Simulation summary

Zr$_{8}$Al$_{2}$C$_{3}$N$_{3}$ [P-3m1, #164], neutral C antisite on the N site (site 1 of 2), 48-atom cell, from the pure elements by r2SCAN -> energy of formation 1.43 eV